DFT results

Formula	Symmetry	Functional	Result
P2N7H12Br	P-1	r²SCAN+rVV10	electron density of states mass 0.47 m_e; effective density of conduction states at 300 K 8.1e+18 per cm³; distance to the next conduction band 1.24 eV; hole mass 2.8 m_e; hole density of states mass 3.9 m_e; effective density of valence states at 300 K 1.9e+20 per cm³
silver uranium chloride (Ag3UCl8)	C222	r²SCAN+U	electron density of states mass 16 m_e; effective density of conduction states at 300 K 1.6e+21 per cm³; distance to the next conduction band of its spin 0.03 eV; hole mass 3.4 m_e; hole density of states mass 6.2 m_e; effective density of valence states at 300 K 3.9e+20 per cm³
Rb3BO3	P21/c	DFT-r2SCAN	electron density of states mass 0.47 m_e; effective density of conduction states at 300 K 8.2e+18 per cm³; distance to the next conduction band 1.37 eV; hole mass 28 m_e; hole density of states mass 17 m_e; effective density of valence states at 300 K 1.8e+21 per cm³
AlCsP2Se3S4	C2	r²SCAN+rVV10	electron density of states mass 1.6 m_e; effective density of conduction states at 300 K 5.1e+19 per cm³; distance to the next conduction band 0.38 eV; hole mass 1.1 m_e; hole density of states mass 2.1 m_e; effective density of valence states at 300 K 7.5e+19 per cm³
scheelite-type YbLiF4	-	DFT-r2SCAN	electron density of states mass 45 m_e; effective density of conduction states at 300 K 7.6e+21 per cm³; distance to the next conduction band of its spin 0.00 eV; hole density of states mass 48 m_e; effective density of valence states at 300 K 8.4e+21 per cm³; distance to the next valence band of its spin 0.00 eV
manganese zirconium tantalum oxide (MnZrTaO6)	P42nm	r²SCAN+U	electron density of states mass 16 m_e; effective density of conduction states at 300 K 1.5e+21 per cm³; distance to the next conduction band of its spin 0.00 eV; hole mass 4.9 m_e; hole density of states mass 10 m_e; effective density of valence states at 300 K 8e+20 per cm³
rubidium gold iodide (Rb3AuI2)	Immm	r²SCAN+rVV10	electron density of states mass 4.6 m_e; effective density of conduction states at 300 K 2.5e+20 per cm³; distance to the next conduction band 0.49 eV; hole mass 4.5 m_e; hole density of states mass 6.2 m_e; effective density of valence states at 300 K 3.8e+20 per cm³
InAs3O9	Cc	DFT-r2SCAN	electron density of states mass 0.48 m_e; effective density of conduction states at 300 K 8.3e+18 per cm³; distance to the next conduction band 1.73 eV; hole mass 4.2 m_e; hole density of states mass 4.0 m_e; effective density of valence states at 300 K 2e+20 per cm³
strontium magnesium copper antimonide (Sr3Mg2Cu2Sb4)	P-3m1	r²SCAN+rVV10	electron density of states mass 1.6 m_e; effective density of conduction states at 300 K 5.2e+19 per cm³; distance to the next conduction band 0.08 eV; hole mass 0.25 m_e; hole density of states mass 0.58 m_e; effective density of valence states at 300 K 1.1e+19 per cm³
thallium strontium tin oxide (Tl2SrSnO6)	R3	DFT-r2SCAN	electron density of states mass 0.23 m_e; effective density of conduction states at 300 K 2.8e+18 per cm³; distance to the next conduction band 3.66 eV; hole mass 8.2 m_e; hole density of states mass 25 m_e; effective density of valence states at 300 K 3.1e+21 per cm³
PrH2Cl	R-3m	r²SCAN+rVV10	electron density of states mass 5.6 m_e; effective density of conduction states at 300 K 3.4e+20 per cm³; distance to the next conduction band 0.00 eV; hole mass 0.27 m_e; hole density of states mass 0.80 m_e; effective density of valence states at 300 K 1.8e+19 per cm³
Mg4SiS6	Cc	DFT-r2SCAN	electron density of states mass 0.40 m_e; effective density of conduction states at 300 K 6.4e+18 per cm³; distance to the next conduction band 0.68 eV; hole mass 1.3 m_e; hole density of states mass 1.5 m_e; effective density of valence states at 300 K 4.6e+19 per cm³
YBSe3	P21/c	DFT-r2SCAN	electron density of states mass 1.6 m_e; effective density of conduction states at 300 K 4.9e+19 per cm³; distance to the next conduction band 0.00 eV; hole mass 1.2 m_e; hole density of states mass 2.2 m_e; effective density of valence states at 300 K 8.4e+19 per cm³
Ba4SiI4	C2/m	r²SCAN+rVV10	electron density of states mass 0.61 m_e; effective density of conduction states at 300 K 1.2e+19 per cm³; distance to the next conduction band 0.71 eV; hole mass 2.1 m_e; hole density of states mass 5.0 m_e; effective density of valence states at 300 K 2.8e+20 per cm³
TlPuO5C	P63/mmc	DFT-r2SCAN	electron density of states mass 14 m_e; effective density of conduction states at 300 K 1.4e+21 per cm³; distance to the next conduction band of its spin 0.00 eV; hole mass 43 m_e; hole density of states mass 28 m_e; effective density of valence states at 300 K 3.6e+21 per cm³
barium iron tin fluoride (BaFeSn2F8)	P-1	r²SCAN+U	electron density of states mass 1.1 m_e; effective density of conduction states at 300 K 2.8e+19 per cm³; distance to the next conduction band of its spin 0.56 eV; distance to the conduction bottom of the other spin 0.05 eV; hole density of states mass 15 m_e; effective density of valence states at 300 K 1.5e+21 per cm³